DFT results

Within rev-vdW-DF2//r2SCAN+rVV10, the reaction Mo(cht)(CO)3 → Mo(cht)(CO)2* + CO* (Mo(cht)(CO)3 = tricarbonyl(cycloheptatriene)molybdenum) on clean Mo(110) surface (lateral cell area: 1.12 nm²) (remark: r2SCAN+rVV10 missed its lab check on barriers; a higher saddle may lie on the way) is found to have a saddle-point energy relative to the isolated reactants of -4.94 eV.
The reaction [C4H9S]* + Hf(NMe2)4 → NMe2* + [C4H9S]Hf(NMe2)3 (Hf(NMe2)4 = tetrakis(dimethylamido)hafnium) at a full inhibitor layer of butanethiol (bound by BuSH + OH* → C4H9S* + H2O; 3.3 per nm²) on amorphous HfO2 with 6.7 OH per nm² (1.19 nm² cell) was studied in optB88-vdW//r2SCAN+rVV10 (remark: not checked against measurements; from a constrained structure, not a true saddle; one patch of a glass that a learned potential made), where its saddle-point energy relative to the isolated reactants equals -0.14 eV and its barrier height measured from the adsorbed state equals 0.99 eV.
Within optB88-vdW//r2SCAN+rVV10, the reaction [C5H4N]* + Mo(NtBu)2(NMe2)2 → NMe2* + [C5H4N]Mo(NtBu)2(NMe2)* (Mo(NtBu)2(NMe2)2 = bis(tert-butylimido)bis(dimethylamido)molybdenum) at a full inhibitor layer of pyridine (bound by pyridine → C5H4N* + ½ H2; 4.7 per nm²) on clean W(110) surface (lateral cell area: 1.48 nm²) (remark: not checked against measurements; from a constrained structure, not a true saddle) is found to have a saddle-point energy relative to the isolated reactants of 5.06 eV and a barrier height measured from the adsorbed state of 6.03 eV.
The reaction N-H* + Ru(EtCp)2 → N-Ru(EtCp)* + EtCpH (Ru(EtCp)2 = bis(ethylcyclopentadienyl)ruthenium) at a full inhibitor layer of butyltrihydroxysilane (bound by Si(nBu)(OH)3 + NH2* → SiC4H11O3* + NH3; 3.4 per nm²), less one molecule per cell, on amorphous Si3N4 with 4.3 NH2 and 4.3 NH per nm² (1.16 nm² cell) was studied in HSE06-D3(BJ)//r2SCAN+rVV10 (remark: not checked against measurements; an unconfirmed saddle; its edge-sharing tetrahedra may be unusually reactive; one patch of a glass that a learned potential made; the reference layer relaxed to a lower form; the slab has a lower form), where its saddle-point energy relative to the isolated reactants equals 2.60 eV, its barrier height measured from the adsorbed state equals 3.89 eV and its change in transition-state energy due to the inhibitor (inhibited − uninhibited, most favorable site on each) equals 0.93 eV.
The reaction O-H* + MoOCl4 → O-MoOCl3* + HCl at a full inhibitor layer of (dimethylamino)trimethylsilane (bound by SiMe3(NMe2) + H* → SiC3H9* + C2H7N; 2.8 per nm²) on amorphous SiO2 surface with an OH density of 4.1 nm⁻² (lateral cell area: 1.45 nm²) was studied in HSE06-D3(BJ)//r2SCAN+rVV10 (remark: not checked against measurements; one patch of a glass that a learned potential made; the slab has a lower form), where its saddle-point energy relative to the isolated reactants equals 1.79 eV, its barrier height measured from the adsorbed state equals 2.42 eV, its change in transition-state energy due to the inhibitor (inhibited − uninhibited, most favorable site on each) equals 2.20 eV, its reaction energy from the separated reactants to the adsorbed products equals 0.51 eV and its energy of the separated products relative to the separated reactants equals 0.78 eV.
The reaction Al-O + H2O → Al-OH + H-O of one molecule with one Al-O bond in amorphous-phase HfAl2O5 (single typical site, bond length 1.75 Å, target Al coordination: 4 O, leaving O coordination: 1 Al and 2 Hf, angles to the bond at O: 96°, 126°) was studied in rev-vdW-DF2 on r2SCAN+rVV10 geometries (remark: barely checked against measurements; a learned potential made the glass; other bonds change too; probably about 0.2 eV too low, to judge by coupled cluster on molecules; the search is unsure in glasses with a metal; the attacked bond doesn't fully break; includes a lasting rearrangement of the glass), where its saddle-point energy (isolated molecule + pristine glass taken as zero) equals 1.41 eV.
Within PBE0-D3(BJ) on r2SCAN+rVV10 geometries, the reaction Si-C + H2O → Si-OH + H-C of one molecule with one Si-C bond in a-SiOCN (11 at.% H, Si40O40N18C10H14 supercell) (avg. over 3 typical bond sites) (remark: barely checked against measurements; the glass is a bond-switching model; probably about 0.2 eV too low, to judge by coupled cluster on molecules) is found to have a saddle-point energy (isolated molecule + pristine glass taken as zero) of 1.70 eV and an activation energy Ea from the lowest-energy pre-reaction state at the bond of 2.17 eV.
The reaction Ru(tmm)(CO)3 → Ru(tmm)(CO)2* + CO* (Ru(tmm)(CO)3 = tricarbonyl(trimethylenemethane)ruthenium) at a full inhibitor layer of hexanethiol (bound by HexSH → C6H13S* + ½ H2; 5.7 per nm²) on clean Ru(0001) surface (lateral cell area: 1.57 nm²) was studied in rev-vdW-DF2//r2SCAN+rVV10 (remark: not checked against measurements; a higher saddle may lie on the way; a spectator ligand has slipped on or left its metal; the inhibitors move aside, over an unknown barrier), where its saddle-point energy relative to the isolated reactants equals 2.45 eV, its barrier height measured from the adsorbed state equals 2.71 eV and its change in transition-state energy due to the inhibitor (inhibited − uninhibited, most favorable site on each) equals 5.79 eV.
The reaction Ru(EtCp)(dmpd) → Ru(dmpd)* + EtCp* (Ru(EtCp)(dmpd) = (2,4-dimethylpentadienyl)(ethylcyclopentadienyl)ruthenium) at a full inhibitor layer of butylphosphonic acid (bound by BuPO3H2 → PC4H10O3* + ½ H2; 5.6 per nm²) on TiN(100) (clean surface) (lateral cell area: 1.78 nm²) was studied in r2SCAN+rVV10 (remark: not checked against measurements; a surface atom is drawn up, over an unknown barrier; from a constrained structure, not a true saddle; its electronic state is in doubt), where its saddle-point energy relative to the isolated reactants equals 10.79 eV, its barrier height measured from the adsorbed state equals 11.26 eV and its change in transition-state energy due to the inhibitor (inhibited − uninhibited, most favorable site on each) equals 10.52 eV.
The reaction Ti-O + H2 → Ti-H + H-O of one molecule with one Ti-O bond in amorphous TiO2 (at one 1.92 Å bond picked as typical, with the attacked Ti bonded to 6 O, and the leaving O to 3 Ti at angles of 102° and 160° to the bond) was studied in rev-vdW-DF2 on r2SCAN+rVV10 geometries (remark: barely checked against measurements; a learned potential made the glass; probably about 0.2 eV too low, to judge by coupled cluster on molecules; the search is unsure in glasses with a metal; reducing the cations instead may be far more favourable; the attacked bond doesn't fully break), where its saddle-point energy (isolated molecule + pristine glass taken as zero) equals 2.17 eV and its activation energy Ea from the lowest-energy pre-reaction state at the bond equals 1.79 eV.
Within r2SCAN+rVV10, the reaction MoF6 → MoF5* + F* at a full inhibitor layer of butylphosphonic acid (bound by BuPO3H2 + OH* → PC4H10O3* + H2O; 5.4 per nm²) on amorphous Al2O3 surface with an OH density of 7.2 nm⁻² (lateral cell area: 1.11 nm²) (remark: not checked against measurements; from a constrained structure, not a true saddle; one patch of a glass that a learned potential made; the reference layer relaxed to a lower form; the slab has a lower form) is found to have a saddle-point energy relative to the isolated reactants of 5.01 eV, a barrier height measured from the adsorbed state of 5.40 eV and a change in transition-state energy due to the inhibitor (inhibited − uninhibited, most favorable site on each) of 6.81 eV.
The reaction Si-O + H2O → Si-OH + H-O of one molecule with one Si-O bond in amorphous-phase Hf2Si2O5N2 (single site chosen for low TS energy: bond length 1.64 Å, attacked Si bound to 3 O and 1 N, leaving O bound to 1 Si and 2 Hf at 90° and 138° to the reacting bond) was studied in rev-vdW-DF2 on r2SCAN+rVV10 geometries (remark: barely checked against measurements; a learned potential made the glass; other bonds change too; probably about 0.2 eV too low, to judge by coupled cluster on molecules; the search is unsure in glasses with a metal; the attacked bond doesn't fully break), where its saddle-point energy (isolated molecule + pristine glass taken as zero) equals -0.08 eV.